According to PBEsol against the same mixture, Ru₃RhB₆ [P6̄m2, #187] (compare: mixture) has a PBEsol energy relative to the mixture of competing phases of 35 meV/atom.

At the PBEsol against the same mixture level, CaGa₃ [Pm3̄m, #221] (compare: mixture) shows a PBEsol energy relative to the mixture of competing phases of 120 meV/atom.

At the PBEsol against the same mixture level, CaMoTeO₆ [P4̄2₁m, #113] (compare: mixture) shows a PBEsol energy relative to the mixture of competing phases of 45 meV/atom.

According to PBEsol against the same mixture, LiPtAl₂ [Fm3̄m, #225] (compare: mixture) has a PBEsol energy relative to the mixture of competing phases of -29 meV/atom.

At the PBEsol against the same mixture level, Li₃(N₃)Cl₂ [C2/m, #12] (compare: mixture) shows a PBEsol energy relative to the mixture of competing phases of 32 meV/atom.

According to PBEsol against the same mixture, IrSb [P6₃/mmc, #194] (compare: mixture) has a PBEsol energy relative to the mixture of competing phases of 110 meV/atom.

According to PBEsol against the same mixture, CaLaRh₂P₂ [Imm2, #44] (compare: mixture) has a PBEsol energy relative to the mixture of competing phases of 29 meV/atom.

At the PBEsol against the same mixture level, barium hydride fluoride [P4/nmm, #129] (compare: mixture) shows a PBEsol energy relative to the mixture of competing phases of 59 meV/atom.

At the PBEsol against the same mixture level, Li₈Ca₃MgF₁₆ [P4/nmm, #129] (compare: mixture) shows a PBEsol energy relative to the mixture of competing phases of 29 meV/atom.